Calculated properties

[HSE12s] KRhF6 [R-3], (11-20) surface, 7.5 Å film: net magnetic moment μ = 0.25 μB/atom
[r²SCAN] PtNa2Se2 [#36], (100) slab, 3.7 Å thick film: E_vac − E_VBM = 4.24 eV
[SG4] Mo2W3Nb [#123], (110) slab, 8.9 Å thick film (remark: doubtful: it includes the strain energy of another functional's geometry): surface formation energy = 3.34 J/m^2
[MACE-MPA-0 (machine-learned potential)] Ga3AlRh4Li8 [#215], Hg substituting for Ga (Hg_Ga), 1 out of 6: substitutional energy = 1.05 eV
[HSE06] Cd5S3Se2 [Immm], (100) surface, 7.7 Å film: theoretical minimum direct band gap = 1.030 eV
[PBEsol] Zn4CaSi3 [#123], neutral Zn antisite on the Si site (Zn_Si) (5-fold site), supercell size: 32 atoms: density of electronic states g(E) within roughly 0.4 eV on either side of the Fermi level = 0.231 states/eV per atom
[PBEsol] La3O8 [#162]: density of electronic states g(E) within roughly 0.4 eV on either side of the Fermi level = 1.629 states/eV per atom, largest normal-mode wavenumber at the simulation cell's Brillouin-zone center = 412.2 cm-1
[HSE12s] GaInNAs [#8], (010) slab, 9.2 Å thick film: theoretical band gap = 0.31 eV
[LDA] Zr3CoGe2 [Pnma], (001) surface, 10.4 Å film: density of electronic states g(E) within roughly 0.2 eV on either side of the Fermi level = 0.864 states/eV per atom
[GAM] SrB2C2 [#140] (remark: doubtful): orientationally averaged effective hole mass (harmonic average) = 0.539 m_e
[HISS] YSc3In2N6 [P-3m1], neutral In vacancy, 36-atom cell (remark: doubtful): net spin magnetization integrated over the cell = 3 μ_B
[PBEsol+U] WMnGa2O8 [#65], (100) slab, 9.5 Å thick film: maximum site-projected spin moment = 3.876 μ_B